{"formula": "Ba4Lu6O13", "sg": "Iba2", "xc": "r2SCAN shifted to the HSE06 gap", "long-wavelength refractive index": 1.93, "ε_inf": 3.71, "index of refraction n for 589 nm light": 1.96, "Δn(λ → ∞)": 0.033, "birefringence (λ = 589 nm)": 0.035, "Abbe number": 41}
{"formula": "HfTiPd", "sg": "I4mm", "xc": "DFT (r2SCAN)", "L* (CIELAB colour)": 82, "color coordinate a*": -1, "b* (CIELAB color)": 2, "CIELAB chroma C*": 3}
{"formula": "YHf2Pd9", "sg": "P4/mmm", "xc": "DFT (r2SCAN)", "remark": "metallic, and in good metals electrons carry most of the heat", "K/μ": 2.05, "P-wave velocity V_P [km/s]": 4.87, "shear wave velocity [km/s]": 2.65, "Debye sound velocity v_D [km/s]": 2.95, "Debye temperature [K]": 347, "minimal lattice thermal conductivity (k_min) [W/m·K]": 0.88}
{"formula": "CH6MnN10", "sg": "P21/c", "xc": "r2SCAN+rVV10", "K_0 [GPa]": 22}
{"formula": "Ta14NbV", "sg": "Cmmm", "xc": "DFT (r2SCAN)", "closest Ta–V contact distance [Å]": 2.80, "closest Ta–Nb contact distance [Å]": 2.81, "minimum Ta–Ta interatomic distance [Å]": 2.84}
{"formula": "Sc4GaC2S", "sg": "P-6m2", "xc": "DFT (r2SCAN)", "interband part of Im ε(ω) at a photon energy of 3 eV": 7.1, "interband part of Im ε(ω) at a photon energy of 5 eV": 8.3}
{"formula": "Y4IrTe", "sg": "Pnma", "xc": "DFT (r2SCAN)", "number of 5p electrons per tellurium atom in filled states": 4.4, "occupied Te 5p band center relative to the Fermi level [eV]": -4.26}
{"formula": "K2Cr2HAsO10", "sg": "P32", "xc": "r2SCAN + spin-orbit coupling", "energy separation of the spin-split valence bands [meV]": 0.00, "spin splitting of the conduction band [meV]": 0.00}
{"formula": "MnFeZn", "sg": "I4mm", "xc": "DFT (r2SCAN)", "interband part of Im ε(ω) at a photon energy of 0.5 eV": 69, "interband part of Im ε(ω) at a photon energy of 0.75 eV": 38, "interband part of Im ε(ω) at a photon energy of 1 eV": 26, "interband part of Im ε(ω) at a photon energy of 1.25 eV": 23, "interband part of Im ε(ω) at a photon energy of 1.5 eV": 19, "interband part of Im ε(ω) at a photon energy of 2 eV": 15}
{"formula": "Mg3TiIr4", "sg": "P4/mmm", "xc": "DFT (r2SCAN)", "K_0 [GPa]": 182}
{"formula": "TiAgAuZn", "sg": "F-43m", "xc": "DFT (r2SCAN)", "Fermi-level DOS projected onto Ti 3d orbitals (per eV per Ti atom)": 1.31, "Fermi-level DOS projected onto Ag 4d orbitals (per eV per Ag atom)": 0.076, "Fermi-level DOS projected onto Au 5d orbitals (per eV per Au atom)": 0.083, "Fermi-level DOS projected onto Zn 3d orbitals (per eV per Zn atom)": 0.006}
{"formula": "CaMgSi2", "sg": "Pnma", "xc": "DFT (r2SCAN)", "elastic modulus c11 [GPa]": 113, "elastic modulus c12 [GPa]": 31.3, "elastic modulus c13 [GPa]": 32.2, "elastic modulus c22 [GPa]": 112, "elastic modulus c23 [GPa]": 32.8, "elastic modulus c33 [GPa]": 101}
{"formula": "C16H34N6O4S2", "sg": "P-1", "xc": "r2SCAN+rVV10", "V/N [A^3/atom]": 8.4}
{"formula": "Pt2SbS4", "sg": "I41/a", "xc": "DFT (r2SCAN)", "density of states at the Fermi energy including spin-orbit interaction [per eV per atom]": 0.30}
{"formula": "FeNi12Si3", "sg": "P4/mmm", "xc": "DFT (r2SCAN)", "Drude plasma energy ħΩ_p [eV]": 2.21, "v_F,rms [×10⁵ m/s]": 1.92, "ρ_0λ product [×10⁻¹⁶ Ω m²]": 25.5, "minimum unscreened plasma frequency [eV]": 1.57, "max. plasma freq. [eV]": 2.47, "ρ_0λ along the best axis [×10⁻¹⁶ Ω m²]": 21.7}
{"formula": "Ni3CoSe8", "sg": "C2/m", "xc": "r2SCAN+rVV10", "hyperbolic window width [eV]": 0.00, "average interband dielectric loss factor ε″ over the 800–2500 nm band": 31}
{"formula": "Ca3Zn2Al4", "sg": "C2/m", "xc": "DFT (r2SCAN)", "enthalpy of formation [eV/atom]": -0.32}
{"formula": "Tl6CdI2Br6", "sg": "Fm-3m", "xc": "r2SCAN+rVV10", "electron effective mass for density of states calculations [m0]": 1.2, "effective density of states in the conduction band at 300 K [per cm³]": 3.4e+19, "energy separation to the next conduction band [eV]": 0.00, "hole effective mass [m0]": 0.52, "density-of-states mass m_d* for holes [m0]": 1.3, "300 K effective density of valence-band states N_V [per cm³]": 3.9e+19}
{"formula": "SrPd3Al2", "sg": "P6/mmm", "xc": "DFT (r2SCAN)", "product of resistivity and electron mean free path along the least favourable axis [×10⁻¹⁶ Ω m²]": 64.0}
{"formula": "Ca3SeS2", "sg": "Immm", "xc": "DFT (r2SCAN)", "V_zz(Se) [×10²¹ V/m²]": 1.24, "EFG asymmetry (Se)": 0.07, "V_zz(S) [×10²¹ V/m²]": -0.28, "EFG asymmetry (S)": 0.52, "S quadrupolar coupling constant C_Q (absolute value) [MHz]": 0.469, "maximum sulfur nuclear quadrupole resonance (NQR) frequency [MHz]": 0.245}
{"formula": "Sc4MoAl3", "sg": "I4/mmm", "xc": "DFT (r2SCAN)", "elastic modulus c11 [GPa]": 192, "elastic modulus c12 [GPa]": 13.3, "elastic modulus c13 [GPa]": 71.4, "elastic modulus c33 [GPa]": 136, "elastic modulus c44 [GPa]": 82.7, "elastic modulus c66 [GPa]": 30.1}
{"formula": "YBiS", "sg": "P4/nmm", "xc": "r2SCAN+rVV10", "closest Y–S contact distance [Å]": 2.68, "minimum Bi–Bi interatomic distance [Å]": 3.31}
{"formula": "NiAuSn", "sg": "F-43m", "xc": "DFT (r2SCAN)", "L* (CIELAB colour)": 80, "color coordinate a*": 1, "b* (CIELAB color)": -2, "CIELAB chroma C*": 2}
{"formula": "La6AuZn5", "sg": "Immm", "xc": "DFT (r2SCAN)", "V/N [A^3/atom]": 26.6}